{"formula": "Bi2PdMn2", "sg": "P2/m", "xc": "r²SCAN+rVV10", "volume [A^3/atom]": 22.5}
{"formula": "SnHfCuO5", "sg": "Cc", "xc": "r²SCAN+rVV10", "volume [A^3/atom]": 11.9}
{"formula": "GaPt2Li", "sg": "Fm-3m", "xc": "r²SCAN", "volume [A^3/atom]": 13.5}
{"formula": "ZrMgLa2Se6", "sg": "Pnnm", "case": "no spin", "xc": "r²SCAN", "volume [A^3/atom]": 24.6}